Simulation summary

formula  space group  system  functional  remark  A$_{iso}$(²⁵Mg) [MHz]  anisotropic ²⁵Mg hyperfine coupling constant b (A∥ = a + 2b) [MHz]
rock-salt MgO  -  Ag-for-Mg substitution, charge +2, spin 1/2, about D4h symmetry, nucleus: Mg with 6 O at 2.04 to 2.11 Å, 4.28 Å from the atom with the most spin, mean of 2 alike  r2SCAN on HSE06 geometries  the isotropic part lacks core polarization  -1.31  -0.59
alpha-Al2O3  R-3c  Mg on Al's site next to Mg on Al's site, charge -1, spin 1/2, about C1 symmetry, nucleus: Mg with 6 O at 1.91 to 2.29 Å, part of the defect, 2.29 Å from the atom with the most spin  DD-PBE0 on HSE06 geometries  the isotropic part lacks core polarization  2.31  -0.49